{"formula": "MgBeSe2", "sg": "Cm", "xc": "DFT-LDA", "remark": "doubtful: it includes the strain energy of another functional's geometry", "E_f [eV per atom]": -1.0}
{"formula": "VAu3", "sg": "P4/nmm", "xc": "MACE-MPA-0 (machine-learned potential)", "remark": "doubtful: it relaxed to a cell whose proportions differ from the given one's by over 8%", "volume [Å³/atom]": 17}
{"formula": "LuGaTe3", "sg": "Cmc21", "case": "on the lattice of ScGaTe3", "xc": "rVV10", "computed band gap [eV]": 0.2}
{"formula": "NiAu3", "sg": "P4/mmm", "xc": "MACE-MPA-0 (machine-learned potential)", "volume [Å³/atom]": 16}
{"formula": "CoNi3Cu2", "sg": "P2/m", "xc": "r²SCAN", "a-axis lattice constant [Å]": 4.287, "b-axis length [Å]": 2.488, "c [Å]": 6.112, "mass density [g/cm3]": 9.227, "mean NN distance [Å]": 2.455, "interaxial angle β in the conventional cell [°]": 91.51}
{"formula": "Cd2Be4SOTe4", "sg": "C2", "xc": "GGA-PBEsol", "remark": "doubtful", "hole effective mass (harmonic mean over directions) [m0]": 0.287}
{"formula": "NaBi2", "sg": "Fd-3m", "xc": "MS2", "remark": "doubtful", "density of electronic states g(E) within roughly 0.2 eV on either side of the Fermi level [states/eV per atom]": 0.635}
{"formula": "ZnIn2SnO6", "sg": "R3", "case": "-1.2% uniaxial strain along [0001]", "xc": "GGA-PBEsol", "volume [Å³/atom]": 12}
{"formula": "In3S2", "sg": "C2/m", "xc": "PET-OMAD-S (machine-learned potential)", "highest zone-center phonon frequency of the computed cell [cm⁻¹]": 220.7}
{"formula": "gamma-Si3N4", "sg": "Fd-3m", "case": "+2.4% uniaxial strain along [001], other dimensions held", "observed": "unstrained Si3N4 (c (cubic), Fd-3m): band gap 4.8 eV", "xc": "M06", "computed minimum direct energy gap [eV]": 5.512}
{"formula": "GeSiO4", "sg": "Cmmm", "case": "at 9 GPa", "xc": "r²SCAN", "computed band gap [eV]": 4.4}
{"formula": "RbMgAgTe2", "sg": "I-4m2", "case": "+0.5% uniaxial strain along [001]", "xc": "HSE", "computed minimum direct energy gap [eV]": 2.348}